DFT-r2SCAN run on LiTi(CN2)2 (Pbcn) finished: B_0 = 88 GPa
DFT-r2SCAN run on Nb6WBi (Pm-3) finished: B_0 = 184 GPa
DFT-r2SCAN run on Al2ZrO5 (Pmmn) finished: B_0 = 164 GPa
DFT-r2SCAN run on L10 FeNi finished: B_0 = 196 GPa